First-principles data

Task: estimate the rev-vdW-DF2 result for a Ca₂Nb₂O₇(110) slab (space group C2/m, monoclinic) (16.4 Å thick film).
Answer: VBM depth below vacuum 6.8 eV